{"compound": "OH adsorbed on Co(0001), with a full layer of H in fcc hollows", "system": "coverage 1.19 per nm², intact", "method": "rev-vdW-DF2", "remark": "at best metastable, as a reacted form is lower in r2SCAN+rVV10; a bond of the surface opens", "shortest O-Co bond length between adsorbate and surface [Å]": 1.99}